ωB97M-V//ωB97X-D3(BJ) predicts that O⁻ formation from gas-phase PbOCl₂⁻ by neutral loss of PbCl₂ (remark: not checked against measurements) has a ΔE_diss(0 K) of 3.43 eV. PBEsol + Boltzmann transport with a constant mean free path predicts that Rh₃In₂S₂ shandite (r2SCAN lattice parameters and atomic positions) (remark: the same calculation in r2SCAN missed its lab check) has an ordinary low-field Hall coefficient RH for B ∥ a at 295 K (negative for electrons) of 4.20 ×10⁻¹⁰ m³/C, an ordinary weak-field Hall coefficient at 295 K with the field along the c axis (negative for electron-like carriers) of 6.42 ×10⁻¹⁰ m³/C and an ordinary Hall effect (OHE) coefficient averaged over orientations at 295 K (weak field, negative for electrons) of 4.94 ×10⁻¹⁰ m³/C. r2SCAN gives a Ga atom (bonded to 4 O; 3.27 Å from the defect) at an O vacancy (charge +2; the missing O was bonded to 1 Ga and 3 Zn; nearest metals Zn at 2.1 Å, Zn at 2.4 Å, Ga at 2.5 Å, Ga at 2.9 Å and Zn at 3.2 Å) in amorphous In-Ga-Zn oxide (In:Ga:Zn = 1:3:6) (remark: not checked against measurements; a learned potential made the glass; the structure isn't a minimum in HSE06; includes a lasting rearrangement of the glass; without the cell's charged background, about 0.2 eV higher per unit of positive charge; with the core hole its sign may differ) a Ga 1s binding energy shift in the initial-state approximation, relative to the Ga mean in the pristine film of 0.30 eV and an initial-state chemical shift of the Ga 1s XPS binding energy from the same atom's defect-free value of -0.07 eV. DD-PBE0 + transition-state theory with r2SCAN prefactors gives O-vacancy defect in a-In-Ga-Zn-O of metal composition In:Ga:Zn = 5:1:6 (atomic) (model 3 (162 atoms/cell)) (remark: a learned potential made the glass; not checked against measurements; the highest saddle's energy is only estimated; corrected for the glass's own relaxation) an Arrhenius activation energy of the defect diffusivity (q = +2, 100–400 °C) of 1.45 eV and a log10 of the Arrhenius prefactor of the diffusivity in cm²/s for charge +2 between 100 and 400 °C of -2.8. ωB97M-V//ωB97X-D3(BJ) gives the gas-phase fragmentation of the loose ion–neutral complex HOBr⁻ to H⁻ + BrO (remark: not checked against measurements) a ΔE_diss(0 K) of 5.20 eV. PBEsol gives the band of the bend of NH bonded to two Si (mixed with the antisymmetric Si-N stretch of NH bonded to two Si; the higher in wavenumber of 2 such; 4 modes per cell) on amorphous Si3N4 with 4.3 F and 4.3 NH per nm² (slab model with a cell area of 1.2 nm²) (remark: such values missed their lab check in r2SCAN+rVV10; one small patch, and a learned potential made the glass) an intensity-weighted centroid of the harmonic frequencies of 1062 cm-1. B3LYP-D4/C-PCM predicts that the first intermediate in the aqueous cleavage of the Si-N bond of SiF3-NHSiH3 (a cluster model of silicon nitride) by water (helped by NH4⁺) (3 further explicit waters, etchant at 1 mol/L, associative path; at this point: adduct) has a silicon–nitrogen separation along the bond to the leaving group of 1.723 angstrom, a new Si–O bond length of 1.742 angstrom and an angle of the new bond relative to the bond to the leaving group of 121 deg. scalar-relativistic CCSD(T) gives an isolated pair of neutral Tc and Ru atoms (lowest electronic state found, head-on collision, by centre-of-mass energy) (remark: not checked against measurements; less sure, as one determinant describes the pair poorly) a classical turning point at 1 eV of 1.650 angstrom. r2SCAN predicts that Si substituting for O in trigonal LiNbO₃ has a QTAIM charge of the Si atom with the defect in the +6 charge state of 3.32 e, a QTAIM charge of the Si atom with the defect in the +4 charge state of 2.72 e, a QTAIM charge of the Si atom with the defect in the +2 charge state of 2.03 e and a QTAIM charge of the Si atom with the defect in the 0 charge state of 1.10 e. r2SCAN+rVV10 predicts that the reaction F(g) → F(surface) on Ru(0001), with a quarter layer of O in hcp hollows (2×2), after adsorbing 15.9 F per nm² (1.01 nm² cell) (remark: this method missed its lab check; a rebuilt layer, which a real surface needn't reach) has a mean energy of reaction for building up this coverage from zero of -3.48 eV. r2SCAN predicts that Au on Ti's site in amorphous TiN (mean over sites) (remark: not checked against measurements; a learned potential made the glass; other atoms move most in some hops; some hops don't start from their lowest state; sites were chosen for an easy hop of the host's atom) has a vacancy-mediated migration barrier into an adjacent Ti vacancy of 0.19 eV. HISS predicts that an ordinary bond between two Si atoms near the boundary between SiO₂ and Si₀.₇₅Ge₀.₂₅(001) epitaxially strained to Si (1.6 Å into the Si0.75Ge0.25 from interface 1, total charge 0, reaction: Si-Si + HF → Si-F + H-Si) (remark: one path at one site in one model; not checked against measurements) has an energy of the initial state with respect to the neutral site plus free HF of -0.20 eV and an energy at the top of the minimum-energy path relative to the unreacted neutral site and isolated HF of 2.06 eV. r2SCAN-D4//ωB97X-D3(BJ) predicts that the gas-phase EI fragmentation Pd(OAc)₂ + e⁻ → [OAc]⁺ (rearrangement ion) + Pd(OAc) + 2e⁻ (remark: not checked against measurements) has a thermochemical threshold Eth(0 K) of 11.56 eV. B2GP-PLYP-D3(BJ)//ωB97X-D3(BJ) predicts that the HfCl(OH) + Cl⁻ channel of DEA to gaseous HfCl₂(OH) (remark: not checked against measurements; the spin-orbit correction may lower a closed shell slightly too much) has a thermochemical threshold Eth(0 K) of 1.63 eV. collision-limit rate theory on r2SCAN-D4//ωB97X-D3(BJ) gives the gas-phase ligand exchange Ni(CH2CHCH2)Cp + Al(CH3)3 → Ni(CH3)Cp + Al(CH2CHCH2)(CH3)2 (remark: not checked against measurements; no saddle was found, and the real rate may be far lower; needs a change of spin, so may be far slower) a log10 of the upper limit to the high-pressure rate constant (cm³ molecule⁻¹ s⁻¹) for the triplet pathway at 100 °C of -26.4, a log10 of the upper limit to the high-pressure rate constant (cm³ molecule⁻¹ s⁻¹) for the triplet pathway at 200 °C of -22.3, a log10 of the upper limit to the high-pressure rate constant (cm³ molecule⁻¹ s⁻¹) for the triplet pathway at 300 °C of -19.6 and a log10 of the upper limit to the high-pressure rate constant (cm³ molecule⁻¹ s⁻¹) for the triplet pathway at 400 °C of -17.7. r2SCAN-D4/SMD//B3LYP-D4 with no outer waters predicts that the aqueous equilibrium [Hf(OH)6]²⁻ + C2H2O4 ⇌ [Hf(C2O4)(OH)4]²⁻ + 2 H2O (ligand, in any protonation state: oxalate) (remark: not checked against measurements, and ωB97M-V/SMD's mean absolute error on binding constants is 8.1 log units) has a log K at 25 °C of 26.6.